Calculated properties

Ti₂Mo₃Se₇Te₃ [P3m1] | r²SCAN+rVV10 | volume: 22.6 Å³/atom